DFT results

Compound	Symmetry	System	Theory	Remark	Result
CrSi2(110) slab	I4/mmm	6.5 Å film	DFT (PBE)	doubtful	density of states within about 0.2 eV of the Fermi level 0.901 states/eV per atom
Sn3SiO8	Cmmm	N substituting for O (next to 1 Si and 2 Sn), 1 in 16	revPBE+D3(BJ)	doubtful: it includes the strain energy of another functional's geometry	substitution energy 4.23 eV
MoPBr	P6_3mc	atomically thin sheet, 3 layers	PBE+D3(BJ)	-	mean distance to the nearest neighbour 2.494 Å; height between the outermost atoms 15.80 Å; mean spacing of the layers 6.188 Å
LuNi2Ge2(100) slab	I4/mmm	8.1 Å film	AM05	-	theoretical band gap 0.00 eV
L10 NiFe(110) slab	-	10.5 Å film	DFT (PBEsol)	-	surface energy 2.81 J/m2
Cu2Sb-type MnAlGe(100) slab	-	9.7 Å film	DFT (PBE)	-	net magnetic moment 0.79 μB/atom
Si2GeSn	Pmm2	neutral Ge interstitial, 32-atom cell	DFT (PBEsol)	-	largest shift of a host atom 0.175 Å
TaNI	P3m1	-	PET-OMat-S (machine-learned potential)	doubtful: it includes the strain energy of another functional's geometry	formation energy -0.32 eV/atom
YInAlN3	Cm	-	DFT (PBE)	-	mean electronic relative permittivity 6.212; long-wavelength refractive index (mean over directions) 2.492
CsCl-type RuAl	-	Cd substituting for Al, 1 in 16	SevenNet-l3i5 (machine-learned potential)	-	substitution energy 3.14 eV
NaCrSe2	-	(11-20) film, about 8 Å thick (on the ordered crystal's own axes), with Ag for the outermost Na	DFT (PBE)	-	net magnetic moment 0.75 μB/atom
La2Mg17	R-3m	Ba substituting for La, 1 in 4	DFT (PBEsol)	-	substitution energy 0.02 eV
B2 FeRh(110) slab	Pm-3m	8.5 Å film	PET-OMat-S (machine-learned potential)	-	surface energy 1.92 J/m2
InAlN2(11-20) slab	P3m1	6.6 Å film	PET-OMAD-S (machine-learned potential)	-	surface energy 1.48 J/m2
Ti2CrWC4	R-3m	-	LDA (VWN)	doubtful: it includes the strain energy of another functional's geometry	energy of mixing from TiCrC2 and TiWC2 in the R-3m structure 10.48 meV/atom
TaMoN2(10-10) slab	P-3m1	7.5 Å film	PBE+rVV10L	-	work function 4.47 eV
TiPS3	R-3	atomically thin sheet, 1 layer	HSE03	doubtful	net magnetic moment 0.29 μB/atom
Ga2SeS	P-6m2	Cl substituting for S, 1 in 8	DFT-LDA	doubtful: the moment doesn't fit the electron count, so bands are partly filled on this k-mesh	net spin moment of the cell 0.695 μB; largest spin moment on one atom 0.038 μB
LiCdC12	P6/mmm	-	DFT (PBE)	-	density of states within about 0.4 eV of the Fermi level 0.130 states/eV per atom
SnSi4C5	P3m1	N substituting for C (site 3 of 5), 1 in 20	PET-OMAD-S (machine-learned potential)	-	substitution energy -1.31 eV
Nb3Cr3Ga2	R32	-	SCAN	doubtful: it includes the strain energy of another functional's geometry	energy of mixing from Cr3Ga and Nb3Ga in the Pm-3n structure 85.81 meV/atom
Ge2SbAuTe5(11-20) slab	P3m1	8.6 Å film	DFT (PBEsol)	doubtful: it includes the strain energy of another functional's geometry	surface energy 0.49 J/m2
NiCuAl2(110) slab	P4/mmm	6.2 Å film	DFT (PBEsol)	doubtful	density of states within about 0.2 eV of the Fermi level 0.409 states/eV per atom
TiMoSeTe3	P3m1	Sb substituting for Mo, 1 in 4	DFT-LDA	doubtful: it includes the strain energy of another functional's geometry	substitution energy 2.63 eV